First-principles data

formula	system	method	remark	result
gas-phase dissociative electron attachment e⁻ + InMe(nBu) → InMe⁻ + nBu	-	ωB97M-V//ωB97X-D3(BJ)	not checked against measurements	reaction threshold energy from thermochemistry at 0 K 0.83 eV
hydrogen–silicon neutral-atom pair in isolation	lowest electronic state found, relative to the separate atoms	scalar-relativistic LDA	not checked against measurements	potential energy of interaction with the atoms 1.2 Å apart -2.083 eV
amorphous In2O3	19 O atoms (those within 4 Å of the defect) at an O vacancy holding one H (charge -1; as H on metal; the missing O was bonded to 3 In; nearest metals In at 1.4 Å, In at 1.9 Å, In at 2.3 Å, In at 3.1 Å and In at 3.8 Å)	r2SCAN	not checked against measurements; a learned potential made the glass; metals trap two of the electrons, and in HSE06 such forms are almost never as stable as charge +1; without the cell's charged background, about 0.2 eV higher per unit of positive charge	average defect-induced change in the initial-state O 1s binding energy of the same atoms -0.07 eV
amorphous Ga-Zn-O with Ga:Zn = 1:2	Zn atom (with a share of the trapped electrons; neighbours O at 1.96, 2.07 and 2.13 Å; nearest metal Zn at 2.36 Å; 4.11 Å from the defect) at interstitial H (charge -1; as a hydroxyl; nearest metals Zn at 2.4 Å, Ga at 2.4 Å, Zn at 2.4 Å, Zn at 2.7 Å and Zn at 2.7 Å)	LAK on r²SCAN geometries	such values missed their lab check; a learned potential made the glass; metals trap two of the electrons, and in HSE06 such forms are almost never as stable as charge +1	C_Q(⁶⁷Zn) -25.4 MHz; quadrupolar asymmetry parameter η$_Q$ 0.10